First-principles data

rev-vdW-DF2 run on RuO(EtCp) adsorbed on Ru(10-15) finished: net Bader charge of the adsorbate = -1.01 e, adsorbate-induced work function change, one adsorbate per 1.35 nm² = -0.65 eV, top harmonic vibrational frequency of the adsorbed species = 3093 1/cm
rev-vdW-DF2 run on CH₃C(CH)N* on Mo(111) finished: net Bader charge of the adsorbate = -1.54 e, adsorbate-induced work function change, one adsorbate per 1.2 nm² = -0.33 eV, top harmonic vibrational frequency of the adsorbed species = 3023 1/cm
r2SCAN+rVV10 run on NF₃ on α-quartz SiO₂(0001) with 9.7 geminal silanols per nm², molecular adsorption, coverage 0.70 nm⁻² finished: net Bader charge of the adsorbate = -0.01 e, change in vacuum level on adsorption = 0.02 eV
rev-vdW-DF2 run on Ir(cyclo[C(CHCH₃)CHCHCHCH])/Ir(111) finished: net Bader charge of the adsorbate = 0.15 e, adsorbate-induced work function change, one adsorbate per 1.03 nm² = -1.45 eV, top harmonic vibrational frequency of the adsorbed species = 3158 1/cm